When C10H14 (P2_1/c, monoclinic) is calculated with HSE06, the calculated smallest direct gap is 4.94 eV and the calculated Eg (with SOC) is 4.88 eV.

When NaPtPaS3 (Cmcm) is calculated with r2SCAN, the calculated smallest direct gap is 0.76 eV and the calculated Eg (with SOC) is 0.46 eV.

We ran HSE06 on Ga2AuCuS4 (I-4, tetragonal) and found that its calculated smallest direct gap is 1.63 eV, its calculated Eg (with SOC) is 1.59 eV and its calculated smallest direct gap including spin–orbit coupling (SOC) is 1.59 eV.

We ran HSE06 on Ga2BiSe4 (P4/nnc, tetragonal) and found that its calculated smallest direct gap is 2.86 eV, its calculated Eg (with SOC) is 2.00 eV and its calculated smallest direct gap including spin–orbit coupling (SOC) is 2.18 eV.

When CuPbNaF6 (P312, trigonal) is calculated with HSE06, the calculated smallest direct gap is 2.44 eV and the calculated Eg (with SOC) is 2.27 eV.

We ran r2SCAN on Cr2Na3P3S12 (P2_1/c, monoclinic) and found that its calculated smallest direct gap is 2.16 eV.

We ran HSE06 on Zn2GeSiN4 (I-4, tetragonal) and found that its calculated smallest direct gap is 4.01 eV and its calculated Eg (with SOC) is 4.00 eV.

We ran r²SCAN+rVV10 on InBaSb (P3m1, trigonal) and found that its calculated smallest direct gap is 0.76 eV and its calculated Eg (with SOC) is 0.49 eV.

We ran HSE06 on TlPtZrLi (F-43m, cubic) and found that its calculated smallest direct gap is 2.08 eV, its calculated Eg (with SOC) is 1.31 eV and its calculated smallest direct gap including spin–orbit coupling (SOC) is 2.05 eV.

We ran HSE06 on CsThS3 (C2/m) and found that its calculated smallest direct gap is 2.74 eV, its calculated Eg (with SOC) is 2.68 eV and its calculated smallest direct gap including spin–orbit coupling (SOC) is 2.74 eV.

We ran HSE06 on Li3Cs2Br5 (C2/m, monoclinic) and found that its calculated smallest direct gap is 5.70 eV, its calculated Eg (with SOC) is 5.57 eV and its calculated smallest direct gap including spin–orbit coupling (SOC) is 5.57 eV.

When Ba2GeO4 (dibarium germanate) (P2_1/c, monoclinic) is calculated with HSE06, the calculated smallest direct gap is 5.23 eV and the calculated Eg (with SOC) is 5.17 eV.